Compound; Space group; System; Theory; Result
NaCoF4; Cmmm; -1.5% biaxial strain in the (001) plane; GGA-PBEsol; "distance from F to its farthest first-shell neighbor 2.009 Å; ε_⊥ (normal to the (001) plane) 0.854 %"
VOF3; Pnc2; -; PBE+D3(BJ); distance from F to its farthest first-shell neighbor 1.912 Å
monoclinic LiAgF₂; Cm; -1.6% uniaxial strain along [100]; GGA-PBEsol; "distance from F to its farthest first-shell neighbor 2.064 Å; average lateral strain 0.728 %"
orthorhombic Ba₂CuCrF₈; Fmmm; -0.75% biaxial strain in the (100) plane; GGA-PBE; "distance from F to its farthest first-shell neighbor 1.956 Å; ε_⊥ (normal to the (100) plane) 0.727 %"